Simulation summary

## zinc-blende GaAs (space group F-43m), complex of an As-on-Ga antisite and B substituting for Ga, charge +1, spin 1/2, about Cs symmetry, nucleus: As with 4 As at 2.49 to 2.65 Å, part of the defect, 2.65 Å from the atom with the most spin
HSE results
remark: the isotropic part lacks core polarization; in a test radical the isotropic part was over 25% off the all-electron value
principal HFCC A(⁷⁵As), smallest in magnitude: 2422 MHz
intermediate-magnitude principal value of the ⁷⁵As hyperfine tensor: 2474 MHz
largest-magnitude principal value of the ⁷⁵As hyperfine tensor: 2486 MHz